{"compound": "InGaZnO4 (amorphous, bare surface)", "system": "O atom (bonded to Mo, and to Ga of the surface) of intact adsorbed MoO2Cl2, surface concentration Γ = 0.86 nm⁻²", "method": "HSE06 ΔSCF on r2SCAN+rVV10 geometries", "remark": "not checked against measurements; one small patch, and a learned potential made the glass; partly dissociated, with a bond stretched by over 18%; at best metastable, as a reacted form is lower; less sure, as electrons probably drifted into a level that the hole pulls down", "O 1s binding energy minus that of O bonded to Mo in gaseous MoO2Cl2 [eV]": -1.14}
{"compound": "the reaction CH2NC* → CH2* + CN* on Ru/Si-terminated CsCl-type RuSi(110)", "method": "RPBE//rev-vdW-DF2", "reaction barrier measured from the adsorbed reactant [eV]": 0.82}
{"compound": "Al vacancy on the Al-terminated (110) surface of C2/m CuAl", "system": "ideal cleavage, energetically preferred termination, indexed in the cell with β = 125°", "method": "DFT-r2SCAN", "remark": "this method missed its lab check on pure metals' adatoms; a lower form of the defect may exist; this ideal face wouldn't be stable in equilibrium; the path runs obliquely to this direction", "energy barrier to migration parallel to [1-10] [eV]": 0.79, "Q_∥ (E_f + E_m) for diffusion parallel to [1-10], stoichiometric crystal at 300 °C [eV]": 1.04, "hopping barrier across [1-10] [eV]": 0.79, "activation energy for diffusion perpendicular to [1-10] (formation + migration), stoichiometric crystal at 300 °C [eV]": 1.04}
{"compound": "exchange reaction WF6(g) + SiH(CH3)3(g) → WHF5(g) + SiF(CH3)3(g)", "method": "ωB97X-D3(BJ)", "entropy of activation at 298 K with respect to the free reactants (singlet channel, 1 bar standard state) [J/(mol K)]": -154.5, "ΔZPE‡ (singlet, relative to separated reactants) [kJ mol⁻¹]": 6.2}
{"compound": "non-crystalline Ga2O3", "system": "Ga atom (bonded to 4 O; 3.91 Å from the defect) at an O vacancy holding one H (charge +1; as H on metal; the missing O was bonded to 3 Ga; nearest metals Ga at 1.7 Å, Ga at 1.9 Å, Ga at 2.1 Å, Ga at 3.3 Å and Ga at 3.4 Å)", "method": "LAK on r2SCAN geometries", "remark": "such values missed their lab check; a learned potential made the glass", "C_Q (e²qQ/h) of ⁷¹Ga [MHz]": 9.6}
{"compound": "Ca and Si co-doped wurtzite Al0.67Sc0.33N (8.33% and 8.33% of cation sites, respectively)", "system": "zero pressure, one Al24Sc16Si4Ca4N48 SQS, single-domain state", "method": "r2SCAN+rVV10", "clamped-ion piezoelectric constant e33 [C/m2]": -0.52, "internal-strain contribution to the piezoelectric constant e33 [C/m2]": 2.95, "clamped-ion elastic stiffness constant c33 [GPa]": 356}
{"compound": "aluminum- and scandium-doped Pca2_1 HfO2 with the two dopants on 6.25% and 6.25% of the cation sites respectively and 3.12% of the O sites vacant for charge compensation", "system": "no applied stress, one SQS realization with cell contents Hf28Al2Sc2O62", "method": "DFT-r2SCAN", "remark": "not checked against measurements", "calculated band gap (counting any defect levels) [eV]": 4.65}
{"compound": "gas-phase ion-pair formation e⁻ + HfCl4(py) → HfCl3(py)⁺ + Cl⁻ + e⁻", "system": "py: pyridine", "method": "r2SCAN-D4//ωB97X-D3(BJ)", "remark": "not checked against measurements", "thermochemical reaction threshold ΔE(0 K) [eV]": 6.76}